Crystal	Space group	Case	Functional	Mobility of holes at 300 K by AMSET [cm²/(V s)]	Mobility of holes at 300 K by AMSET along the second-best axis [cm²/(V s)]	Share of polar phonons in the pure crystal's scattering of holes at 300 K [%]	Rate at which polar phonons scatter holes in the pure crystal at 300 K [per ps]	Mobility with 10¹⁹ holes per cm³ at 300 K by AMSET [cm²/(V s)]	Conductivity with 10¹⁹ holes per cm³ at 300 K by AMSET [S/cm]
BaLaThCuAu2Bi4	Cc	temperature: 300, bands: hse06, carriers: holes, doping: 19	AMSET without the carriers' screening of phonons (r²SCAN's bands fitted to HSE06's, with spin-orbit coupling)	281	210	97	12.2	184	294
CuSbTe2	Pnma	temperature: 300, bands: hse06, carriers: holes, doping: 19	AMSET without the carriers' screening of phonons (r²SCAN's bands fitted to HSE06's, with spin-orbit coupling)	25	21	93	57.3	23	36